{"compound": "gaseous Sn(OtBu)3", "system": "name: tris(tert-butoxo)tin", "method": "r2SCAN-D4//ωB97X-D3(BJ)", "remark": "not checked against measurements", "VIE [eV]": 7.45, "adiabatic ionization energy [eV]": 6.84, "electron affinity at the fixed neutral geometry [eV]": 1.97, "electron affinity (adiabatic) [eV]": 2.81, "vertical detachment energy of the anion [eV]": 3.10}
{"compound": "Ru(C2H3N3)(OH)(H2O)4²⁺ (aq)", "system": "octahedral, doublet, ligand bound by 1 ring N, protonated at ring N; ligand, in any protonation state: 1,2,4-triazole", "method": "ωB97M-V/SMD//B3LYP-D4 with no outer waters", "Ru IAO atomic charge [e]": 1.31, "intrinsic atomic orbital charge on the 1,2,4-triazole ligand [e]": 0.36, "mean q_IAO per H₂O ligand [e]": 0.19, "IAO charge on the hydroxide ligand [e]": -0.45, "max q_IAO(H) [e]": 0.447, "atomic spin population of ruthenium": 0.85}
{"compound": "gaseous GeF3Cl", "system": "name: chlorotrifluorogermane", "method": "ωB97M-V without VV10//ωB97X-D3(BJ)", "net dipole moment [D]": 1.33}
{"compound": "dissociation of adsorbed N(CH3)2 into CH3NCH2* and H* on Si-terminated t-WSi2(112) (tetragonal)", "method": "harmonic transition-state theory on rev-vdW-DF2", "remark": "this method missed its lab check on barriers", "log₁₀ of the forward rate constant k_f (s⁻¹) at 200 °C": 1.3, "log₁₀ of the forward rate constant k_f (s⁻¹) at 300 °C": 3.2, "log₁₀ of the forward rate constant k_f (s⁻¹) at 400 °C": 4.6}
{"compound": "amorphous InZnO_x (In/Zn = 5/1)", "system": "O atom (bonded to 1 In and 3 Zn; 2.91 Å from the defect) at interstitial H (charge +1; as a hydroxyl; nearest metals Zn at 2.2 Å, In at 2.5 Å, In at 2.5 Å, Zn at 2.7 Å and In at 2.8 Å)", "method": "r²SCAN", "remark": "such values missed their lab check; a learned potential made the glass", "¹⁷O quadrupole coupling constant (C_Q) [MHz]": -2.65, "quadrupole asymmetry parameter η": 0.29}
{"compound": "pseudomorphic W/Al(100)", "system": "3 ML coverage", "method": "r2SCAN+rVV10", "work function [eV]": 4.67, "nearest-neighbor distance from the first layer to substrate Al [Å]": 2.77, "magnitude of the Hirshfeld spin moment per top-layer atom [Bohr magnetons]": 0.00, "d-band center of the top layer relative to the Fermi level [eV]": 0.01}
{"compound": "B19′ CuZr", "system": "r²SCAN geometry, a < b < c setting", "method": "PBEsol", "remark": "the lattice has imaginary phonons at 295 K in one or more functionals", "average carrier speed at the Fermi level [×10⁵ m/s]": 2.68}
{"compound": "β-Si3N4(0001) functionalized with NH2 at 6.0/nm² and NH at 6.0/nm²", "system": "band of the bend of NH bonded to Mo and N (mixed with the rock of NH2 bonded to N; the higher in wavenumber of 2 such; one mode per cell) at the reacting site after the step N-MoF5* + N2H4 → N-MoF4(NHNH2)* + HF (earlier: MoF6 binds at N-H and loses F as HF; one surface proton had also moved), simulation cell of 1.5 nm²", "method": "rev-vdW-DF2", "remark": "such values missed their lab check in r2SCAN+rVV10; the product may have lower forms", "harmonic frequency ω [cm^-1]": 1432}
{"compound": "a-SiO2 with Si-CH3 species at an areal density of 4.1 nm⁻²", "system": "etch step (*O)2Si(CH3)2 + H2O(g) → (*O)Si(CH3)2(OH) + *OH (H2O breaking the Si-O back bond), at the silicon atom that originally has 1.64 and 1.65 Å Si-O bonds and 1.84 and 1.85 Å Si-C bonds, losing the 1.64 Å bond, 1.45 nm² per cell", "method": "r2SCAN+rVV10", "remark": "may include the release of crowding strain; one patch of a glass that a learned potential made; one site of one small amorphous model", "ZPE correction to ΔE_rxn (product relative to separated reactants) [eV]": 0.01}
{"compound": "isolated Pd⁰–Tl⁰ atom pair", "system": "lowest state found, impact parameter b = 0, vs. E_cm", "method": "scalar-relativistic PBE0", "remark": "not checked against measurements; lacks spin-orbit coupling, which matters here", "distance of closest approach at 1 eV [Å]": 2.024, "distance of closest approach at 3 eV [Å]": 1.928, "distance of closest approach at 10 eV [Å]": 1.751, "distance of closest approach at 30 eV [Å]": 1.536, "distance of closest approach at 100 eV [Å]": 1.263, "distance of closest approach at 300 eV [Å]": 1.006}
{"compound": "pristine Cu(111)", "system": "reaction C6H6N* + H2 → aniline + H* at a full inhibitor layer of aniline (bound by aniline → C6H6N* + ½ H2; 5.4 per nm²), supercell area of 1.48 nm²", "method": "r2SCAN+rVV10", "remark": "this method missed its lab check on layers' densities and losses", "ΔE_r for forming the adsorbed products from the non-interacting reactants [eV]": -0.51, "energy of the separated products relative to the separated reactants [eV]": 0.43, "overall reaction energy, separated reactants to separated products (annealed surface) [eV]": 0.11, "energy required to desorb the gaseous product [eV]": 0.94}
{"compound": "gaseous Cr(CO)3", "system": "name: tricarbonylchromium", "method": "ωB97M-V without VV10//ωB97X-D3(BJ)", "remark": "not checked against measurements; a ground state's spin is unsure", "mean static electronic polarizability volume α′ [Å^3]": 15.1}
{"compound": "atomic Mo adsorbed on Mo(321)", "method": "r2SCAN+rVV10//rev-vdW-DF2", "remark": "the same calculation in rev-vdW-DF2 missed its lab check", "ΔE_form vs. Mo(s) [eV]": 0.58}
{"compound": "bare TiC(100) slab", "system": "reaction H2 → H* + H*, supercell area of 1.21 nm²", "method": "RPBE//r2SCAN+rVV10", "remark": "r2SCAN+rVV10 missed its lab check on barriers", "E_TS − E_IS, with the adsorbed state as initial state (IS) [eV]": 0.86, "transition-state level, with the zero of energy at the separated reactants [eV]": 0.93}
{"compound": "the gas-phase dissociative electron attachment e⁻ + SiH3(Me-amd) → SiH3 + Me-amd⁻", "system": "Me-amd: N,N'-dimethylacetamidinato", "method": "B2GP-PLYP-D3(BJ)//ωB97X-D3(BJ)", "remark": "not checked against measurements", "thermodynamic energy threshold E_thr at 0 K [eV]": 2.22}
{"compound": "amorphous In-Ga-Zn-O (In:Ga:Zn = 4:2:3)", "system": "O atom (neighbours Ga at 1.94 Å (which has 5 O), Ga at 2.00 Å (5 O), In at 2.18 Å (5 O), In at 2.22 Å (6 O)), no defects, quench #1, broadening = 1 eV, energy calibrated to expt. ZnO peak", "method": "r2SCAN with half a core hole", "remark": "such values missed their lab check; a learned potential made the glass", "O K-edge absorption onset at a cross section of 0.25 Mb [eV]": 532.21, "intensity-weighted mean energy of the O K-edge absorption (528–548 eV) [eV]": 539.25, "energy of the 1st of 4 peaks in the oxygen K-edge X-ray absorption spectrum [eV]": 534.2, "E_peak (O K-edge XAS, 2nd of 4 peaks) [eV]": 537.8, "O K-edge absorption peak energy (3rd of 4 peaks) [eV]": 540.9, "energy of the 4th of 4 peaks in the oxygen K-edge X-ray absorption spectrum [eV]": 546.5}
{"compound": "SiO2/Si0.5Ge0.5(001) stack (unstrained substrate)", "system": "Si atom (bonded to 4 O at 1.60 to 1.62 Å; 6.0 Å into the amorphous SiO2 from the interface) in a stack", "method": "HSE06 ΔSCF", "remark": "atoms' shifts narrowly missed their lab check; one small model of the interface; the alloy is an ordered stand-in; the frozen core made Si's shifts 12% too large in test molecules; includes this model's interface dipole", "Si 2p binding energy shift relative to the average inside the Si0.5Ge0.5 layer [eV]": 4.12}
{"compound": "adsorbate-free (111) surface of CoSi2 with Si/Co/Si as its top three atomic layers", "system": "intact adsorbed H2Se, θ = 0.91 nm⁻²", "method": "r2SCAN on r2SCAN+rVV10 geometries", "remark": "at best metastable, as a reacted form is lower", "electron work function (EWF) with adsorbate [eV]": 4.66}
{"compound": "Ru(0001) with one hcp-bound O atom per four top-layer Ru atoms (2×2 periodicity)", "system": "Cl atom (bonded to In) of intact adsorbed InCl3, θ = 0.99 nm⁻²", "method": "RPBE ΔSCF on r2SCAN+rVV10 geometries", "remark": "its lab check passed, but had no case like this; partly dissociated, with a bond stretched by over 18%; at best metastable, as a reacted form is lower", "BE(Cl 2p3/2) relative to the Fermi edge with single-line experimental calibration [eV]": 197.92}
{"compound": "amorphous InGaZnO4 (cooled at 270 K/ps)", "system": "Zn atom (bonded to 4 O; 3.92 Å from the defect) at an O vacancy (charge +2; the missing O was bonded to 2 In and 2 Zn; nearest metals In at 2.2 Å, In at 2.4 Å, Zn at 2.7 Å, Zn at 2.9 Å and Zn at 3.1 Å)", "method": "HSE06 on r2SCAN geometries", "remark": "such values missed their lab check; a learned potential made the glass", "QCC C_Q for Zn-67 [MHz]": 30.5}
{"compound": "bare TiN(100) vs. a-SiO2, σ(OH) = 4.1 nm⁻²", "system": "initial uptake of (2,4-dimethylpentadienyl)(ethylcyclopentadienyl)ruthenium after the inhibitor acetic acid (100 Pa; a full layer wherever it stays), 10 Pa precursor partial pressure", "method": "transition-state theory on rev-vdW-DF2//r2SCAN+rVV10 (no better than guessing on published processes)", "remark": "this method missed its lab check on sticking probabilities; first steps on ideal surfaces, not a film's selectivity; one patch of a glass that a learned potential made; the slab has a lower form; this approach missed its lab check on selectivity; uptake on SiO2 is rough; uptake on TiN(100) may be too low", "log10(rate on TiN(100) / rate on SiO2) at 150 °C": -51.1}
{"compound": "amorphous In-Ga-Zn-O (In:Ga:Zn = 2:2:1)", "system": "11 non-hydroxyl O atoms (those within 4 Å of the defect) at interstitial H (charge +1; as a hydroxyl; nearest metals Ga at 2.4 Å, In at 2.6 Å, In at 2.7 Å, In at 3.0 Å and Ga at 3.3 Å)", "method": "r²SCAN", "remark": "not checked against measurements; a learned potential made the glass; includes a lasting rearrangement of the glass; without the cell's charged background, about 0.2 eV higher per unit of positive charge", "average O 1s XPS binding-energy shift (initial-state approximation, referenced to the same atoms without the defect) [eV]": 0.05}
{"compound": "GeNiSc", "space_group": "Pnma", "system": "structure optimized with r2SCAN, axes chosen so that c > a > b", "method": "HSE06", "product of bulk resistivity and electron mean free path for current along a, with constant mean free path [×10⁻¹⁶ Ω m²]": 18.8, "ρ₀λ product along b (constant mean free path approximation) [×10⁻¹⁶ Ω m²]": 10.5, "c-axis ρ₀λ figure of merit in the constant-mean-free-path approximation [×10⁻¹⁶ Ω m²]": 29.5, "ratio λ/⟨σ⟩ of mean free path to direction-averaged conductivity (constant λ) [×10⁻¹⁶ Ω m²]": 16.5}
{"compound": "gas-phase dissociation AlMe(OH)2 → Al(OH)2 + CH3", "method": "CCSD(T)//ωB97X-D3(BJ)", "remark": "not checked against measurements", "bond strength (BDE, 0 K) [eV]": 3.60}
{"compound": "Ge-Te bond oxidation in an aqueous medium with H2O2 as the oxidizing agent (GeTe represented by a GeH2(OH)-TeGeH3 cluster)", "system": "extra explicit H2O: 3, etchant: 1 mol/L, reaction type: multistep oxidation", "method": "PBE0-D3(BJ)/SMD//B3LYP-D4", "remark": "this method missed its lab check", "Gibbs free energy change at 25 °C from the separated reactants to transition state 4 (in which 2 H transfers occur) [kJ/mol]": -131.8, "Gibbs energy of the fourth intermediate relative to the separated reactants (with the bond whole after the oxidant has split, 25 °C) [kJ/mol]": -145.7, "Gibbs energy of the fifth transition state relative to the separated reactants (Ge-O forms, Ge-Te breaks and Te-O breaks, 25 °C) [kJ/mol]": -118.1, "Gibbs free energy of the product complex relative to the separated reactants at 25 °C [kJ/mol]": -209.5}
{"compound": "gas-phase dissociative ionization e⁻ + Sn(NMe2)2 → Sn(NMe2)⁺ + NMe2 + 2 e⁻", "method": "PBE0-D3(BJ)//ωB97X-D3(BJ)", "remark": "not checked against measurements", "thermodynamic energy threshold E_thr at 0 K [eV]": 8.76}
{"compound": "the reaction Ru(acac)2(CO)2* → Ru(acac)2(CO)* + CO* on Ru/Si-terminated CsCl-type RuSi(110)", "system": "acac: acetylacetonate", "method": "RPBE//rev-vdW-DF2", "apparent activation energy relative to the gas-phase reactant [eV]": 2.04}
{"compound": "gas-phase dissociative ionization e⁻ + Mo(CO)4(NMe3) → Mo(CO)4 + NMe3⁺ + 2 e⁻", "method": "PBE0-D3(BJ)//ωB97X-D3(BJ)", "remark": "not checked against measurements", "thermodynamic energy threshold E_thr at 0 K [eV]": 8.97}
{"compound": "ordered Hf0.5Zr0.5O2", "space_group": "Pc", "system": "Co_Hf, spin magnetic moments of 4 and 3 μB in charge states -1 and -2, respectively", "method": "HSE06", "remark": "such values missed their lab check", "luminescence band width at 0 K for capture of an electron by the defect with charge -1 [eV]": 0.57}
{"compound": "cubic Laves phase Au2Na", "system": "cell and coordinates from the r²SCAN meta-GGA", "method": "LAK + Boltzmann transport with a constant mean free path", "remark": "the same calculation in r2SCAN missed its lab check", "295 K Hall concentration (unsigned, from the mean Hall coefficient) [×10²² cm⁻³]": 4.00, "295 K Hall mobility per nm of MFP [cm²/Vs]": 1.04}
{"compound": "silicon (space group Fd-3m) with a substitutional gallium concentration of 1.5×10²¹ atoms/cm³ (3.12 at.%)", "system": "periodic neutral impurities, r2SCAN lattice of the undoped host, spin-orbit coupling neglected", "method": "HSE06 on r2SCAN geometries", "remark": "this method missed its lab check", "m*_opt (holes) [m0]": 0.385, "plasma energy E_p without background dielectric screening [eV]": 2.36}
{"compound": "amorphous In-Zn oxide (In:Zn = 1:1)", "system": "Zn atom (neighbours O at 1.94, 1.97 and 2.11 Å; H at 1.77 and 1.79 Å; nearest metal In at 2.87 Å; 1.77 Å from the defect) at an O vacancy holding two H (charge 0; as two H on metals; the missing O was bonded to 3 In and 1 Zn; nearest metals Zn at 1.9 Å, In at 2.1 Å, In at 2.2 Å, In at 2.7 Å and Zn at 3.2 Å)", "method": "r²SCAN", "remark": "such values missed their lab check; a learned potential made the glass", "QCC C_Q for Zn-67 [MHz]": 23.5, "quadrupole asymmetry parameter η": 0.25}